First-principles data

Compound  Space group  System  Method  Remark  net magnetic moment μ [Bohr magnetons per atom]  expt.
CaMnO3  Pnma  (100) surface, 8.0 Å film  DFT (PBE)  not the ground state  0.60  -
molysite (ferric chloride)  -  two-dimensional structure, 3 layers  r2SCAN+rVV10  not the ground state  1.25  -
tetragonal rutile vanadium dioxide  -  -  PBE+U  -  0.33  -
CoFe₃B₂  Fmm2, No. 42  -  DFT (r2SCAN)  -  1.38  -
bcc iron  -  (110)-oriented surface, 17.7 Å film  DFT (PBE)  -  2.28  -
tantalum (Ta)  -  (110) surface slab, about 9 Å thick, with Ti for the outermost Ta  MS2  -  0.81  -
MnCoS2  P-3m1  (10-10) surface, 8.5 Å film  DFT (PBE)  -  0.56  -
Ag  -  (111) film, about 9 Å thick, with Fe for the outermost Ag  DFT (LDA)  -  1.51  -
FeRuCl₆  R3, No. 146  two-dimensional structure, 1 layer  rev-vdW-DF2  doubtful  0.50  -
Fe4Co  I4/mmm  -  DFT (PBE)  -  2.34  -
Co₄Fe₃MnB₄  Amm2, No. 38  -  DFT (r2SCAN)  -  1.17  -
HfVSe4  C2/m  sheet, 1 layer  hybrid DFT (HSE06)  -  0.21  -
L12 FeNi3  Pm-3m  (111) surface, 8.1 Å film  DFT (r2SCAN)  -  1.30  -
CoRuSi₂  P2₁, No. 4  -  DFT (PBEsol)  -  0.19  -
FeCrTe₂  Imm2, No. 44  (010)-oriented surface, 5.7 Å film  AM05  -  1.76  -
CoAg  P-6m2  (11-20) surface, 5.4 Å film  DFT (PBE)  -  0.87  -
ZnMnTe₂  R3m, No. 160  (112̄0)-oriented surface, 4.3 Å film  DFT (PBE)  not the ground state  1.25  -
Ni₄Pt₃Fe₃Mn₂  Pm, No. 6  -  DFT (LDA)  -  1.28  -
Ni₃CoB₂  Fmm2, No. 42  (110)-oriented surface, 3.6 Å film  DFT (PBEsol)  -  0.26  -
AlCu₂Co₂  I4/mmm, No. 139  -  DFT (PBEsol)  -  0.29  -
L11 CuNi  R3̄m, No. 166  (101̄0)-oriented surface, 3.6 Å film  DFT (PBEsol)  -  0.27  -
CdCl2-type nickel chloride  R3̄m, No. 166  -  LDA+U  -  0.67  -
chromium monosilicide (CrSi)  P2₁3, No. 198  (001)-oriented surface, 9.2 Å film  DFT (PBE)  doubtful  0.31  -
PtSmSi₃  Fmm2, No. 42  -  DFT (PBE)  doubtful: the pseudopotential, basis or grid may have caused an error  1.12  -
L10 NiFe  P4/mmm  (110) surface, 3.5 Å film  DFT (LDA)  -  1.76  -
L12 PtNi₃  -  -  AM05  -  0.63  saturation moment per atom 0.38 μB (Cu3Au type (L1_2), ordered, annealed, ordered; extrapolated to 0 K)
spinel GeFe₂O₄  -  -  SCAN  -  1.14  -
iron monoaluminide (FeAl)  -  (110) surface slab, about 8 Å thick, with Co for the outermost Al  RPBE  -  1.46  -
PtCo  -  (112̄0) surface slab, about 8 Å thick ({110} on the underlying cubic axes)  DFT (PBE)  -  1.16  -
CrTaO4  Cmmm  (100) surface, 9.7 Å film  vdW-DF-C09  -  0.49  -
Al₂TiScO₆  R3, No. 146  -  optB86b-vdW  -  0.10  -
PdCo  P3̄m1, No. 164  (101̄0)-oriented surface, 4.5 Å film  DFT (r2SCAN)  -  1.17  -